BiF9Fe2 [P321], same cell size and shape as BiCo2F9 | DFT-PBEsol | net moment: 0.83 μB/atom
AgCl6Mo [R-3], uniaxial strain ε = +1% along [1-100] | DFT-HSE06 | largest spin moment on one atom: 0.785 μB